Simulation summary

According to DFT-PBEsol, MnCu₂ [Pnma] has a D(E) averaged from about 0.4 eV below to about 0.4 eV above E_F of 0.656 states/eV per atom and a highest spin moment of any atom of 3.079 μB.